Computed values

According to DFT (PBEsol), GeTe (P63mc) has a calculated lowest direct band-gap energy E_dir of 0.725 eV. According to revPBE, hcp Nb has a density of electronic states g(E) within roughly 0.2 eV on either side of the Fermi level of 1.435 states/eV per atom and an average vF of 4.603 10⁵ m/s. At the DFT (PBEsol) level, HfTeF2 (P4/mmm) (remark: without LO-TO splitting) shows a highest optical phonon frequency at Γ of 448 cm⁻¹. According to DFT (PBEsol), FeTi2S2Se2 (C2/m) has a volume per atom of 15.6 Å^3/atom.